Computed values

When Cu6Pt (space group R-3m) is calculated with Meep, on r2SCAN, the WGP extinction ratio at 248 nm is 18.8 dB and the wire-grid transmittance T at λ = 248 nm is 42 %.
We ran Meep, on r2SCAN+D4 on W2VB3 (space group Cmcm) and found that its WGP extinction ratio at 248 nm is 37.9 dB and its wire-grid transmittance T at λ = 248 nm is 43 %.
We ran Meep, on r2SCAN with the gap of HSE06 on Bi3BaO4SeI (space group Pm) (gap: HSE06, wavelength: 248, period: 100, width: 30, height: 200) and found that its WGP extinction ratio at 248 nm is 59.6 dB and its wire-grid transmittance T at λ = 248 nm is 29 %.
When ThPd2S4 (space group I4_1/a) (gap: HSE06, wavelength: 248, period: 100, width: 30, height: 150) is calculated with an index that was given by hand (remark: with an index that was given by hand), the WGP extinction ratio at 248 nm is 53.7 dB, the wire-grid transmittance T at λ = 248 nm is 41 %, the real part of the film's complex refractive index at 248 nm is 2.79 and the imaginary refractive index k of the film at 248 nm is 1.67.
When AuBiO2 (space group P2_1/m) (gap: G0W0, wavelength: 248, period: 100, width: 30, height: 150) is calculated with Meep, on r2SCAN with the gap of G0W0 from r2SCAN, the WGP extinction ratio at 248 nm is 42.8 dB and the wire-grid transmittance T at λ = 248 nm is 40 %.
When V2CdO6 (space group Pbcn) is calculated with Meep, on r2SCAN+U with the gap of HSE06, the WGP extinction ratio at 248 nm is 48.2 dB and the wire-grid transmittance T at λ = 248 nm is 40 %.
We ran Meep, on r2SCAN on Ta2HfBa3S9 (space group P6_3/mmc) (gap: own, wavelength: 248, period: 100, width: 30, height: 150) and found that its WGP extinction ratio at 248 nm is 25.9 dB and its wire-grid transmittance T at λ = 248 nm is 47 %.
When V3Bi3O11 (space group R-3) (gap: HSE06, wavelength: 248, period: 100, width: 30, height: 150) is calculated with Meep, on r2SCAN with the gap of HSE06, the WGP extinction ratio at 248 nm is 26.5 dB and the wire-grid transmittance T at λ = 248 nm is 48 %.
We ran Meep, on r2SCAN+U with the gap of HSE06 on VO2(M1) (space group P2_1/c) and found that its WGP extinction ratio at 248 nm is 44.7 dB and its wire-grid transmittance T at λ = 248 nm is 36 %.
When In3NaRb2Te6 (space group Ibam) is calculated with Meep, on r2SCAN+rVV10 with the gap of HSE06, the WGP extinction ratio at 248 nm is 60.6 dB and the wire-grid transmittance T at λ = 248 nm is 41 %.
We ran Meep, on r2SCAN+rVV10 with the gap of HSE06 on V3SbO10 (space group P1) and found that its WGP extinction ratio at 248 nm is 47.2 dB and its wire-grid transmittance T at λ = 248 nm is 41 %.
When MoSi2N4 (space group P6_3/mmc) is calculated with Meep, on r2SCAN with the gap of HSE06, the WGP extinction ratio at 248 nm is 20.6 dB and the wire-grid transmittance T at λ = 248 nm is 48 %.
When V2Ti3O11 (space group C2/c) (gap: G0W0, wavelength: 248, period: 100, width: 30, height: 150) is calculated with Meep, on r2SCAN+U with the gap of G0W0 from r2SCAN, the WGP extinction ratio at 248 nm is 47.8 dB and the wire-grid transmittance T at λ = 248 nm is 41 %.
When BiCdPt (space group F-43m) is calculated with Meep, on r2SCAN+rVV10, the WGP extinction ratio at 248 nm is 22.6 dB and the wire-grid transmittance T at λ = 248 nm is 44 %.
We ran Meep, on r2SCAN on BaRuIrB2 (space group I-4m2) and found that its WGP extinction ratio at 248 nm is 33.2 dB and its wire-grid transmittance T at λ = 248 nm is 44 %.
We ran Meep, on r2SCAN+U with the gap of HSE06 on delafossite CuCoO2 (space group R-3m) and found that its WGP extinction ratio at 248 nm is 49.2 dB and its wire-grid transmittance T at λ = 248 nm is 40 %.